At the r²SCAN+rVV10 level, layered hexagonal (held flat) GaN with Zn on 8.33% of the cation sites and Si on 8.33% of the cation sites (clamped to the wurtzite phase's (0001) plane at +2% biaxial strain, one quasi-random Ga40Zn4Si4N48 cell) shows an effective number of nearest neighbors of N of 3.3 and a mean interatomic distance from N to its bonded neighbors of 1.880 Å.